At the vdW-DF level, Ba2Te2SeS [P1] (under biaxial strain of +1.2% in the (001) plane) shows a volume of 40 Å³/atom.
According to HSE, NbTa2Si [Ama2] has a density of states within about 0.2 eV of the Fermi level of 0.915 states/eV per atom.
At the GGA-PBEsol level, ordered GeS0.25Te0.75 [R-3m] shows a bulk modulus of 59 GPa.
According to PET-OMAD-S (machine-learned potential), Mg2HfO4 [Imma] has a volume of 12 Å³/atom.
At the PET-OMat-S (machine-learned potential) level, Nb2In [I4/mmm] shows a lowest optical phonon at the zone centre (negative if imaginary) of 151.0 cm⁻¹.
According to GAM, AgK2OBr [P4/mmm] (remark: without LO-TO splitting) has a highest zone-center phonon frequency of 500 cm-1.
According to DD-r2SCANH, Rb3SbSe4 [I-43m] has a computed band gap of 3.5 eV.
At the GGA-PBEsol level, ordered Ta0.5Nb0.5Pd [P4/mmm] shows a volume of 16 Å³/atom.